First-principles data

| compound | symmetry | theory | remark | result |
|---|---|---|---|---|
| ferroelectric orthorhombic hafnium oxide (100) with an YGa₂(0001) overlayer | - | r2SCAN+rVV10 | - | minimum distance across the interface d_min 2.15 Å; interface dipole Δ -0.264 eV |
| terbium nitride (100) with a TiGa₃(001) overlayer | - | r2SCAN+rVV10 | - | minimum distance across the interface d_min 1.95 Å; interface dipole Δ 1.44 eV |
| orthorhombic strontium zirconate (001) with a rhodium(III) sulfide (001) overlayer | - | r2SCAN+rVV10 | - | work of separation per unit area 1.42 J m-2; minimum distance across the interface d_min 2.09 Å; interface dipole Δ 1.77 eV |
| InOCl on PbI2 | - | r2SCAN+rVV10 | - | binding energy per unit area 7.75 meV/Å²; interlayer distance 3.53 Å; interface dipole Δ 0.00764 eV |
| MgZnSe₂ | #122 | derived from HSE06 and from an estimate of the branch point (r2SCAN) | - | shifted BPE referenced to the bottom of the conduction band -1.067 eV |
| Fd-3m TiW(100) [bcc (100)] on Cmcm Zr3AlN(010) | - | r2SCAN+rVV10 | - | work of separation per unit area 3.55 J m-2; minimum distance across the interface d_min 2.58 Å; contact potential -0.177 eV |
| aluminum arsenide (110) with a gold(110) overlayer | - | r2SCAN+rVV10 | this method failed a lab check: work of separation | work of separation per unit area 1.43 J m-2 |
| calcium oxide (100)/beryllium selenide (110) heterostructure, fit 2 | - | r2SCAN+rVV10 with HSE06 band edges | - | valence band lineup (CaO measured from BeSe) 1.19 eV; conduction band lineup (CaO measured from BeSe) 3.16 eV |
| vanadium ditelluride/1L-MoSSe (S side down) junction | - | r2SCAN+rVV10 with HSE06 band edges | this method failed a lab check: a barrier's change between two contacts, against spectra | Schottky barrier to the conduction band 0.548 eV; Schottky barrier to the valence band 1.40 eV |
| Pnma IrGe(001) on Fm-3m Cu(100) | - | r2SCAN+rVV10 | - | work of separation per unit area 2.79 J m-2; minimum distance across the interface d_min 2.25 Å; contact potential 0.0587 eV |
| P21/c ZrO2(110) on C2/m In2Si2O7(110) | - | r2SCAN+rVV10 with HSE06 band edges | - | valence band lineup (ZrO₂ measured from In₂Si₂O₇) 0.628 eV; conduction band lineup (ZrO₂ measured from In₂Si₂O₇) 1.05 eV |
| platinum(110) deposited on indium antimonide (110) | - | r2SCAN+rVV10 with HSE06 band edges | this method failed a lab check: a barrier's change between two metals on one substrate | Schottky barrier to the valence band 0.240 eV |
| Ga₂AsP(100) [zincblende (110)]/strontium bromide (001) heterostructure | - | r2SCAN+rVV10 with HSE06 band edges | - | valence band lineup (Ga₂AsP measured from SrBr₂) 1.83 eV; conduction band lineup (Ga₂AsP measured from SrBr₂) -1.92 eV |
| Rh(001) on PbWO4(101) (scheelite structure) | - | r2SCAN+rVV10 | - | interfacial distance 2.10 Å |
| BiClTe on MoTe2 | - | r2SCAN+rVV10 | - | binding energy per unit area 14.0 meV/Å²; interlayer distance 3.79 Å |
| ruthenium(0001) in contact with X1 oxyorthosilicate-type lanthanum oxyorthosilicate (−101) | - | r2SCAN+rVV10 | - | interfacial distance 2.05 Å |
| Fm-3m SrO(100) on Fm-3m SrTe(100) | - | r2SCAN+rVV10 | - | work of separation per unit area 0.428 J m-2; minimum distance across the interface d_min 2.48 Å; interface dipole Δ -1.11 eV |
| zinc chromite (100)/sodium yttrium sulfide (10-14) heterostructure | - | r2SCAN+rVV10 with HSE06 band edges | - | valence band lineup (ZnCr₂O₄ measured from NaYS₂) -0.662 eV; conduction band lineup (ZnCr₂O₄ measured from NaYS₂) 0.412 eV |
| strontium dialuminate (001) with a Th₃Sb₄(110) overlayer | - | r2SCAN+rVV10 | - | work of separation per unit area 1.44 J m-2; minimum distance across the interface d_min 2.19 Å; interface dipole Δ 1.85 eV |
| SrCaSn(101) with a magnesium(10-10) overlayer, fit 2 | - | r2SCAN+rVV10 | this method failed a lab check: work of separation | work of separation per unit area 1.14 J m-2 |
| Bi₂ScO₆ | #150 | r²SCAN | - | ΔE_f -1.73 eV atom⁻¹ |
| C2/m MnPS3(001) on P63mc PbI2(0001) [4H polytype] | - | r2SCAN+rVV10 | - | work of separation per unit area 0.184 J m-2; minimum distance across the interface d_min 3.69 Å; interface dipole Δ 0.00539 eV |
| Y₃Zr₂N₄ | #164 | r²SCAN | - | volumetric mass density 6.13 g/cm³; formation energy with respect to competing phases 45 meV per atom; atomization energy per atom 6.49 eV atom⁻¹; N(E_F) 0.22 per eV per atom |
| platinum(001) in contact with matlockite-type lanthanum oxybromide (001) | - | r2SCAN+rVV10 with HSE06 band edges | - | Schottky barrier to the conduction band 2.00 eV |
| bcc tungsten(100) with a platinum(100) overlayer, fit 2 | - | r2SCAN+rVV10 | - | work of separation per unit area 5.90 J m-2; minimum distance across the interface d_min 2.46 Å; contact potential 1.36 eV |
| tungsten carbide (10-10) with a CoGa(110) overlayer | - | r2SCAN+rVV10 | - | work of separation per unit area 3.71 J m-2; minimum distance across the interface d_min 1.89 Å; contact potential -0.470 eV |
| indium monoselenide (0001) [P6₃/mmc] with a nickel monoaluminide (111) overlayer | - | r2SCAN+rVV10 | this method failed a lab check: work of separation | work of separation per unit area 1.25 J m-2 |
| calcium tungstate (001) with a rhenium(10-10) overlayer | - | r2SCAN+rVV10 | this method failed a lab check: work of separation | work of separation per unit area 1.22 J m-2 |
| hexagonal cadmium selenide (10-10) with a vanadium pentoxide (001) overlayer | - | r2SCAN+rVV10 | - | work of separation per unit area 0.252 J m-2; minimum distance across the interface d_min 2.33 Å; interface dipole Δ 1.24 eV |
| Im-3m V(110) on Pca21 ZrO2(110) | - | r2SCAN+rVV10 with HSE06 band edges | this method failed a lab check: a barrier's change between two metals on one substrate | Schottky barrier to the conduction band 1.05 eV; Schottky barrier to the valence band 4.45 eV |
| indium oxychloride/hafnium disulfide heterobilayer | - | r2SCAN+rVV10 with HSE06 band edges | this method failed a lab check: barrier for holes | valence band lineup (HfS₂ measured from InOCl) 1.82 eV |
| junction between Cd₀.₂₅Mg₀.₇₅Se₀.₇₅Te₀.₂₅ and HgₓMg₁₋ₓSe (x = 0.25) on Hg₀.₂₅Mg₀.₇₅Se(001) | - | HSE06 + SOC | - | conduction band lineup (Hg₀.₂₅Mg₀.₇₅Se measured from Cd₀.₂₅Mg₀.₇₅Se₀.₇₅Te₀.₂₅) -0.483 eV; calculated energy gap of Hg₀.₂₅Mg₀.₇₅Se 2.11 eV |